DFT results

IrNi₅Co₂ (space group I4/mmm); DFT (PBEsol) (remark: doubtful: the cell and its end members may not have kept one structure); ΔH_mix relative to CoIr₃ (Pm3̄m) and CoNi₃ (Pm3̄m): 4.985 meV/atom